Simulation summary

[r²SCAN] Ca-La-Cu compound Ca2LaCu (space group P4mm, No. 99), Au_Cu defect, 1 out of 8: density of states within about 0.4 eV of the Fermi level = 1.048 states/eV per atom
[PBEsol] CoCN2 (space group P63/mmc), neutral N vacancy, 32-atom cell, from the pure elements: defect formation energy = 1.27 eV
[HSE06] Rb2Cu2HfTe4 (rubidium copper hafnium telluride) (space group C222, No. 21): theoretical band gap = 2.05 eV
[r²SCAN+SOC] Hf-Rh-Ni-Zn compound HfRhNiZn (space group I-4m2, No. 119), Mo_Hf defect, 1 out of 8: substitution energy = 2.06 eV
[HISS] Zr2Rh3Si (zirconium rhodium silicide) (space group R-3m, No. 166), N_i[0] defect, supercell size: 24 atoms: density of states within about 0.4 eV of the Fermi level = 0.352 states/eV per atom
[rVV10] WMoSSe3 (space group Pmm2, No. 25), Cl_S defect, 1 out of 8: net spin moment of the cell = 1 μB, largest spin moment on one atom = 0.372 μB
[HSE06] GeSi3C3Sn (space group Pm, No. 6), As_Sn defect, 1 out of 4: density of states within about 0.4 eV of the Fermi level = 0.045 states/eV per atom
[WC] Hg-Sn-Bi compound HgSnBi2 (space group Fm-3m, No. 225), (110) face, film thickness 10.8 Å (remark: doubtful): density of states within about 0.2 eV of the Fermi level = 0.527 states/eV per atom